SevenNet-l3i5 (machine-learned potential) predicts that the (110) ordered NaCl0.8Br0.2 surface [C2/m] (film thickness 11.4 Å) has an E_surf of 0.35 J/m^2. r²SCAN predicts that the (001) ordered InGa0.5Al0.5Se3 surface [C2/c] (film thickness 5.3 Å) has an E_surf of 0.15 J/m^2. HSE06 gives the (11-20) ordered Mg0.25Cd0.75S0.5Se0.5 surface [R3m] (film thickness 10.5 Å) an E_surf of 0.37 J/m^2. HISS predicts that the (10-10) VNi3 surface [P6_3/mmc] (film thickness 8.5 Å) (remark: doubtful: it includes the strain energy of another functional's geometry) has an E_surf of 2.56 J/m^2. r²SCAN gives the (10-10) La3RhAl3Ge2 surface [P-62m] (film thickness 12.5 Å) an E_surf of 0.98 J/m^2. HSE06 gives the (10-11) Sn4SbP2 surface [R-3m] (film thickness 7.0 Å) (remark: doubtful: it includes the strain energy of another functional's geometry) an E_surf of 0.45 J/m^2. r²SCAN gives the (11-20) surface of InGa4P2Sb3 [R3m] (6.3 Å film) an E_surf of 0.60 J/m^2. SevenNet-l3i5 (machine-learned potential) predicts that the (110) ordered Ta0.2Nb0.8Mo surface [P4/mmm] (film thickness 4.5 Å) has an E_surf of 2.17 J/m^2. PBEsol predicts that the (11-20) Pt2NiAg surface [R-3m] (film thickness 6.8 Å) has an E_surf of 2.03 J/m^2. r2SCAN+SOC predicts that the (100) Nb8Ir surface [I4/mmm] (film thickness 14.5 Å) has an E_surf of 2.89 J/m^2. HSE06 gives the (10-10) BaTlSb surface [P6_3mc] (film thickness 12.6 Å) an E_surf of 0.64 J/m^2. r²SCAN gives the (10-11) AgCu2Sn4 surface [R-3m] (film thickness 11.2 Å) an E_surf of 0.62 J/m^2.